{"formula": "Rh", "sg": "Fm-3m", "case": "free-standing 0.88 nm thick (111) film, 4 atomic layers, 300 K, current along [10-1]", "xc": "r2SCAN meta-GGA", "remark": "not checked against measurements; its moments are unsure", "ballistic conductance per width [G₀/nm]": 21.4, "ballistic conductance per cross-sectional area [×10¹⁵ S/m²]": 1.89, "ratio to the bulk's ballistic conductance per area": 0.817, "ratio to the bulk's conductivity (at the same constant relaxation time)": 0.704}
{"formula": "MoP", "sg": "P-6m2", "case": "freestanding (0001) thin film (t = 3.98 nm), 25 atomic layers, Mo-terminated on both sides, T = 300 K, transport along [1-100]", "xc": "RPBE on rescaled r2SCAN geometries", "remark": "not checked against measurements", "ballistic conductance per width [G₀/nm]": 30.2, "ballistic conductance per cross-sectional area [×10¹⁵ S/m²]": 0.586, "ratio to the bulk's ballistic conductance per area": 0.981, "ratio to the bulk's conductivity (at the same constant relaxation time)": 0.747}
{"formula": "NiAl", "sg": "Pm-3m", "case": "free-standing 1.82 nm thick (110) film, 9 atomic layers, with 8.6 H atoms/nm² adsorbed in an ordered layer on the top face, 300 K, current along [001]", "xc": "r2SCAN meta-GGA", "remark": "not checked against measurements", "ballistic conductance per width (Fermi level shifted by -0.2 eV) [G₀/nm]": 20.1, "ballistic conductance per width (Fermi level shifted by -0.1 eV) [G₀/nm]": 19.1, "ballistic conductance per width (Fermi level shifted by +0.1 eV) [G₀/nm]": 18.6, "ballistic conductance per width (Fermi level shifted by +0.2 eV) [G₀/nm]": 18.5}
{"formula": "Ir", "sg": "Fm-3m", "case": "freestanding (111) thin film (t = 0.67 nm), slab of 3 atomic layers, ordered Cl adlayer (7.8 atoms/nm²) on the top surface, 300 K, transport along [10-1]", "xc": "PBEsol on rescaled r2SCAN geometries", "remark": "not checked against measurements; the adsorbed atoms are so close that they probably repel and overlap", "ballistic conductance per width (Fermi level shifted by -0.2 eV) [G₀/nm]": 13.7, "ballistic conductance per width (Fermi level shifted by -0.1 eV) [G₀/nm]": 13.5, "ballistic conductance per width (Fermi level shifted by +0.1 eV) [G₀/nm]": 13.6, "ballistic conductance per width (Fermi level shifted by +0.2 eV) [G₀/nm]": 13.9}
{"formula": "W", "sg": "Im-3m", "case": "free-standing 1.83 nm thick (111) film, 20 atomic layers, 300 K, current along [10-1]", "xc": "RPBE on rescaled r2SCAN geometries", "remark": "not checked against measurements", "ballistic conductance per width [G₀/nm]": 9.40, "ballistic conductance per cross-sectional area [×10¹⁵ S/m²]": 0.394, "ratio to the bulk's ballistic conductance per area": 0.481, "ratio to the bulk's conductivity (at the same constant relaxation time)": 0.231}
{"formula": "RhAl", "sg": "Pm-3m", "case": "freestanding (111) thin film (t = 0.77 nm), 9 atomic layers, Al-terminated on both sides, T = 300 K, transport along [10-1]", "xc": "RPBE on rescaled r2SCAN geometries", "remark": "not checked against measurements", "ballistic conductance per width [G₀/nm]": 5.59, "ballistic conductance per cross-sectional area [×10¹⁵ S/m²]": 0.552, "ratio to the bulk's ballistic conductance per area": 1.32, "ratio to the bulk's conductivity (at the same constant relaxation time)": 1.21}
{"formula": "PtSi", "sg": "Pnma", "case": "freestanding (001) thin film (t = 0.6 nm), 8 atomic layers thick, terminated on each side by Si 0.66 Å above the next Pt plane before relaxation, current in the [100] direction at 300 K", "xc": "PBEsol on rescaled r2SCAN geometries", "remark": "not checked against measurements", "ballistic conductance per width [G₀/nm]": 3.53, "ballistic conductance per cross-sectional area [×10¹⁵ S/m²]": 0.461, "ratio to the bulk's ballistic conductance per area": 1.02, "ratio to the bulk's conductivity (at the same constant relaxation time)": 0.529}
{"formula": "WSi2", "sg": "I4/mmm", "case": "free-standing 0.39 nm thick (001) film, 3 atomic layers, both faces Si-terminated and cut 1.29 Å above the next W layer, 300 K, current along [010]", "xc": "r2SCAN meta-GGA", "remark": "not checked against measurements; a lower magnetic state may have been missed", "ballistic conductance per width (Fermi level shifted by -0.2 eV) [G₀/nm]": 7.37, "ballistic conductance per width (Fermi level shifted by -0.1 eV) [G₀/nm]": 8.03, "ballistic conductance per width (Fermi level shifted by +0.1 eV) [G₀/nm]": 7.45, "ballistic conductance per width (Fermi level shifted by +0.2 eV) [G₀/nm]": 7.69}
{"formula": "Cu", "sg": "Fm-3m", "case": "freestanding (110) thin film (t = 0.76 nm), slab of 6 atomic layers, ordered F adlayer (5.5 atoms/nm²) on the top surface, 300 K, transport along [001]", "xc": "r2SCAN meta-GGA", "remark": "not checked against measurements", "ballistic conductance per width (Fermi level shifted by -0.2 eV) [G₀/nm]": 6.88, "ballistic conductance per width (Fermi level shifted by -0.1 eV) [G₀/nm]": 7.47, "ballistic conductance per width (Fermi level shifted by +0.1 eV) [G₀/nm]": 8.53, "ballistic conductance per width (Fermi level shifted by +0.2 eV) [G₀/nm]": 7.75}
{"formula": "Pd2Si", "sg": "P-62m", "case": "freestanding (11-20) thin film (t = 0.65 nm), thickness: 10 atomic layers, non-equivalent faces, top termination: Pd, cut 0.44 Å above the next Pd layer, T = 300 K, J ∥ [1-100]", "xc": "PBEsol + non-self-consistent spin-orbit coupling on rescaled r2SCAN geometries", "remark": "not checked against measurements", "ballistic conductance per width [G₀/nm]": 3.59, "ballistic conductance per cross-sectional area [×10¹⁵ S/m²]": 0.432, "ratio to the bulk's ballistic conductance per area": 1.26, "ratio to the bulk's conductivity (at the same constant relaxation time)": 0.819}
{"formula": "CoSi2", "sg": "Fm-3m", "case": "freestanding (111) thin film (t = 1.53 nm), 15 atomic layers thick, terminated on each side by Si 0.77 Å above the next Co plane before relaxation, current in the [1-21] direction at 300 K", "xc": "PBEsol on rescaled r2SCAN geometries", "remark": "not checked against measurements", "ballistic conductance per width [G₀/nm]": 15.4, "ballistic conductance per cross-sectional area [×10¹⁵ S/m²]": 0.779, "ratio to the bulk's ballistic conductance per area": 0.952, "ratio to the bulk's conductivity (at the same constant relaxation time)": 0.794}
{"formula": "Al3Sc", "sg": "Pm-3m", "case": "free-standing 0.61 nm thick (100) film, 3 atomic layers, both faces Al-terminated, with 6 F atoms/nm² adsorbed in an ordered layer on the top face, 300 K, current along [011]", "xc": "r2SCAN meta-GGA", "remark": "not checked against measurements", "ballistic conductance per width (Fermi level shifted by -0.2 eV) [G₀/nm]": 3.88, "ballistic conductance per width (Fermi level shifted by -0.1 eV) [G₀/nm]": 4.29, "ballistic conductance per width (Fermi level shifted by +0.1 eV) [G₀/nm]": 5.53, "ballistic conductance per width (Fermi level shifted by +0.2 eV) [G₀/nm]": 5.68}